## amorphous InGaZnO4 of low density (5.53 g/cm³), O atom (bonded to 1 In, 1 Ga and 1 Zn; 2.90 Å from the defect) at an O vacancy holding two H (charge +2; as one H on metal and a hydroxyl; the missing O was bonded to 2 In, 1 Ga and 1 Zn; nearest metals Ga at 1.7 Å, Zn at 2.0 Å, In at 2.6 Å, In at 2.9 Å and Ga at 3.1 Å)
DFT-r2SCAN results
remark: such values missed their lab check; a learned potential made the glass
¹⁷O quadrupolar coupling constant C_Q: 5.67 MHz
quadrupolar asymmetry: 0.37

## low quartz (SiO2), substitutional Mg impurity at the Si site complexed with a H interstitial, charge 0, spin 1/2, about C1 symmetry, nucleus: O with 2 Si at 1.61 Å, 2.62 Å from the atom with the most spin
DFT-HSE06 results
PAW-sphere p spin population of the atom: 0.012 electrons

## amorphous Al2O3 with 7.2 OH per nm², C atom (bonded to 2 H, N and C) of intact adsorbed BuNH2, coverage 0.90 per nm²
PBEsol ΔSCF on r2SCAN+rVV10 geometries results
remark: one small patch, and a learned potential made the glass; the surface is metastable, as it has a lower form
C 1s core-electron binding energy (CEBE) from the adsorbate-free substrate's vacuum level on a scale anchored to one measured line: 291.65 eV

## *CHCHCHCCHCHO → *CHCHCHCCHCO + *H over Ir(111)
optB88-vdW//rev-vdW-DF2 results
remark: the same calculation in rev-vdW-DF2 missed its lab check
E_TS − E_IS, with the adsorbed reactant as initial state: 0.28 eV

## a single Cu adatom on one layer of pseudomorphic Pt on Ru(0001)
r2SCAN+rVV10 results
remark: the added element's arrangement is assumed
shortest distance to an Pt atom at the transition state of the lowest-barrier hop: 2.43 angstrom
vertical distance above the clean surface's outermost atom at the saddle of the minimum-barrier hop: 1.96 angstrom
q_Bader at the saddle point of the easiest hop: 0.37 e
abs(μ_spin) on the adatom (Hirshfeld, easiest-hop saddle): 0.00 Bohr magnetons

## Cl on O's site in amorphous In-Ga-Zn oxide (In:Ga:Zn = 2:1:2), at an O site originally bonded to Ga at 1.94 Å, Zn at 1.98 Å, Zn at 1.99 Å, In at 2.22 Å
DFT-r2SCAN results
remark: a learned potential made the glass; not checked against measurements; one site in one model
reaction energy ΔE for V_O (charge 0) + ½Cl2 → filled site (charge +1) with E_F at the conduction band minimum (negative if favourable): -2.60 eV
reaction energy ΔE for V_O (charge +2) + ½Cl2 → filled site (charge +1) with E_F at the conduction band minimum (negative if favourable): -2.31 eV

## gas-phase reaction Rh(hfac)3 + H2 → RhH(hfac)2 + Hhfac, hfac: hexafluoroacetylacetonato
r2SCAN-D4//PBE0-D3(BJ) results
remark: not checked against measurements; oxidative addition wasn't searched
one-step enthalpic barrier at 298 K, measured from the isolated reactants: 153.7 kJ/mol

## reaction Rh(C2H4)2(Cp)* → Rh(cyclo[CCHCHCHCH])(C2H4)2* + H* on Rh(111) precovered with 5.1 H per nm², simulation cell of 1.57 nm² in the surface plane
harmonic transition-state theory on r2SCAN+rVV10//rev-vdW-DF2 results
remark: the same calculation in rev-vdW-DF2 missed its lab check on clean surfaces' barriers; any barrier to entering the layer is left out; the slab's lower magnetic state isn't used; may be too fast, as any rise to the separated fragments isn't counted
log10 of the reactive sticking probability at 300 °C, assuming no blocking by the layer: 0.0